DFT results

DFT-r2SCAN predicts that W5MoAl2 (space group P-4m2) has a unit-cell parameter a of 4.978 Å, a c of 4.946 Å, a theoretical density of 14.49 g/cm3, an average nearest-neighbor distance of 2.554 Å and a mean separation ⟨d⟩ between aluminum and its 12 closest neighbors of 2.777 Å. DFT-r2SCAN predicts that barite (BaSO4) has a calculated largest energy gap near the Fermi level of 7.015 eV and a calculated E_gap (HOMO-LUMO) of 7.015 eV. r²SCAN+D3(BJ) predicts that intermetallic V2W(10-10) surface (space group P-3m1, No. 164) (7.3 Å thick film) has a surface energy of 3.66 J/m². DFT-PBEsol gives Mn2CoCu3Ni2 (space group Fmmm) a theoretical density of 8.830 g/cm3, an average nearest-neighbor distance of 2.494 Å, a unit-cell parameter a of 6.896 Å, a cell parameter along the b axis of 7.212 Å, a c of 7.213 Å and a mean separation ⟨d⟩ between cobalt and its 12 closest neighbors of 2.513 Å.